r²SCAN + spin-orbit coupling + Boltzmann transport with a constant relaxation time gives NbPSe (Immm, No. 71) (r²SCAN geometry, a < b < c setting) (remark: the same calculation in r2SCAN missed its lab check on Hall coefficients for a constant mean free path; a component's sign depends on the scattering that is assumed; so anisotropic that a polycrystal's value can lie far from the mean) an ordinary low-field Hall coefficient R_H for B ∥ a at 295 K (negative for electrons) of 2.04 ×10⁻¹⁰ m³/C, a 295 K ordinary Hall coeff. (low field, B along b, − for electrons, + for holes) of -3.50 ×10⁻¹⁰ m³/C, a low-field ordinary R_H (295 K, H ∥ c) of -2.64 ×10⁻¹⁰ m³/C and an ordinary R_H at 295 K (low-field limit, directional average, negative if electron-like) of -1.36 ×10⁻¹⁰ m³/C.
LC-ωPBE-D3(BJ)/SMD//B3LYP-D4 gives the aqueous oxidation of the Si-Si bond of Si(OSiH3)(SiH3)2-SiH3 (a cluster model of silicon under its native oxide) by HO2⁻ (3 further explicit waters, etchant at 1 mol/L, multistep oxidation) (remark: this method missed its lab check) a ΔG of the reactant complex vs. separated reactants (25 °C) of 21.8 kJ/mol, a Gibbs energy at 25 °C of intermediate 1 (bond not yet cleaved) with respect to the infinitely separated reactants of 20.5 kJ/mol, a Gibbs energy of the second transition state relative to the separated reactants (Si-O forms and Si-O breaks, 25 °C) of 29.3 kJ/mol, a Gibbs free energy change from the separated reactants to the second intermediate, an adduct, at 25 °C of 3.2 kJ/mol, a Gibbs energy of the third transition state relative to the separated reactants (Si-O forms, Si-Si breaks and O-O breaks, 25 °C) of 34.9 kJ/mol and a G_rel of the product complex (25 °C, reference: infinitely separated reactants) of -513.2 kJ/mol.
PBE0-D3(BJ) gives the gas-phase reaction AsH2(NH2) → AsH + NH3 (remark: not checked against measurements; the products need a change of spin) an enthalpy of activation, ΔH‡, at T = 298 K for one step of 190.2 kJ/mol and a single-step entropy of the transition state relative to the reactants at 298 K and 1 bar of 2 J/(mol K).
rev-vdW-DF2 gives TiF4 adsorbed on the clean Mo(110) surface (undissociated, 0.89 molecules/nm²) (remark: the same calculation in r2SCAN+rVV10 missed its lab check) an adsorption energy E_ads (negative = exothermic) of -1.68 eV.
harmonic transition-state theory on r²SCAN+rVV10//rev-vdW-DF2 gives the reaction H2O* + Cl* → HCl* + OH* on Al-terminated Al3Ti(110) (remark: the same calculation in rev-vdW-DF2 missed its lab check on barriers; a lower minimum lies just before the saddle) a log10 of the forward reaction rate per site in s⁻¹ at unit coverages and 200 °C of 6.3, a log10 of the forward reaction rate per site in s⁻¹ at unit coverages and 300 °C of 7.2 and a log10 of the forward reaction rate per site in s⁻¹ at unit coverages and 400 °C of 7.9.
PBEsol ΔSCF on r²SCAN+rVV10 geometries gives a surface Ru atom (bonded to 6 Al and 4 Ru, and to 2 C of the adsorbate; 0.2 Å above the adsorbate-free surface's top heavy atom) beside intact adsorbed C2H4 on bare RuAl(110) (coverage 1.00 per nm²) (remark: its lab check passed, but had no case like this; its calibration, in a metal, may not carry over) a Ru 3d5/2 BE (vs. E_F, one-point calibration to experiment) of 279.02 eV.
r²SCAN gives Zr on Al's site next to interstitial H in alpha-Al2O3 (R-3c) (charge 0, C3 symmetry, local vibrational mode: the highest of 2, mainly a stretch of Zr-H) a harmonic frequency shift on replacing the defect's hydrogen with deuterium of -663.4 cm⁻¹ and a harmonic frequency ratio r = ω(H)/ω(D) for deuterium substitution of the defect's hydrogen of 1.403.
rev-vdW-DF2 predicts that cyclo[C(C(CH)(CH2))CCHC(CH3)CHCH]* on Ru(10-15) has a closest C(ads)–Ru(surf) contact of 2.05 angstrom and a max. C-C bond length (adsorbate) of 1.51 angstrom.